Simulation summary

α-SrUO4; r2SCAN, of the electrons alone, at long wavelengths; index of refraction (n): 2.372; birefringence Δn: 0.370
Rb2U2O7 (C2/m); hybrid DFT (HSE06); calculated smallest valence-to-conduction band separation at the same k-point: 3.50 eV
YAuCl6 (P1), no spin; r2SCAN+D4; density: 3.96 g/cm^3
BaPb2F6 (I4/mmm); r2SCAN+rVV10; static k value: 24.6
CuScOS (P4/nmm); DFT (PBEsol); ΔHf: -1.96 eV/atom
α-Cs3Sb2Cl9 (P-3m1); at 0 K, the Pockels tensor; maximum clamped Pockels coefficient r^S: 0.00 pm/V; n³r^S/ε in the optimum orientation (ε ∥ applied field): 0.00 pm/V; max. n³r^S: 0.00 pm/V
Pt5InP (P4/mmm); DFT (r2SCAN); magnetic moment per atom: 0.00 μB/atom
BaTi(BO3)2 (R-3m); DFT (r2SCAN); magnetic moment per atom: 0.00 μB/atom
ScTiNi2P2 (P2_1/m); DFT (r2SCAN); average volume per atom: 13.1 A^3/atom
Sr6CaH12Br2 (P-6); r2SCAN, for one domain at 0 K; absolute c-axis piezoelectric strain coefficient d33: 0.0 pC/N
Ba(N3)2 (I4/mmm); hybrid DFT (HSE06); magnetic moment per atom: 0.00 μB/atom
YBi2O4Br (P4/mmm); the Wannier-Mott model (on r2SCAN's masses and permittivity); exciton radius in the hydrogenic Wannier-Mott model: 11.0 Å; exciton binding energy in the hydrogenic Wannier model: 0.121 eV